Simulation summary

Crystal	Symmetry	Functional	Energy difference ΔE with respect to the F-43m ordered configuration [meV atom⁻¹]
HfRuRhIn	P42/mmc, no. 131	MACE-MPA-0 (machine-learned potential)	-5.007